First-principles data

We ran r2SCAN ΔSCF on r2SCAN+rVV10 geometries on a surface Cu atom (bonded to 8 Cu, and to O of the adsorbate; 0.1 Å above the adsorbate-free surface's top heavy atom; one of 2 alike) beside intact adsorbed H2O2 on bare Cu(100) (coverage 0.99 per nm²) (remark: at best metastable, as a reacted form is lower) and found that its core-level Cu 2p3/2 binding energy (from the Fermi level, calibrated to one measured line) is 932.41 eV, its core-level Cu 2p3/2 binding-energy shift (relative to the substrate's own line) is -0.39 eV, its initial-state part of the Cu 2p3/2 shift (relative to the substrate's own line) is -0.60 eV and its final-state (screening) part of the Cu 2p3/2 shift (relative to the substrate's own line) is 0.21 eV.